a-Si3N4 slab terminated by NH2 (4.3 nm⁻²) and NH (4.3 nm⁻²), reaction N-H* + SiCl4 → N-SiCl3* + HCl, cell footprint 1.16 nm²
functional: rev-vdW-DF2//r2SCAN+rVV10
remark: r2SCAN+rVV10 missed its lab check on barriers; its edge-sharing tetrahedra may be unusually reactive; one patch of a glass that a learned potential made; the slab has a lower form
transition-state energy (relative to the separated reactants): -0.33 eV

amorphous HfO2 with 6.7 OH per nm², reaction O-H* + HfCp2Cl2 → O-Hf(C5H5)2Cl* + HCl (HfCp2Cl2 = dichlorobis(cyclopentadienyl)hafnium) at a full inhibitor layer of aniline (bound by aniline + OH* → C6H6N* + H2O; 4.2 per nm²), 1.19 nm² cell
functional: rev-vdW-DF2//r2SCAN+rVV10
remark: not checked against measurements; from a constrained structure, not a true saddle; one patch of a glass that a learned potential made
transition-state energy (relative to the separated reactants): 4.11 eV
activation barrier (from the adsorbed state): 4.74 eV
shift of the transition-state energy by the inhibitor (inhibited less uninhibited surface, each at its best site): 4.45 eV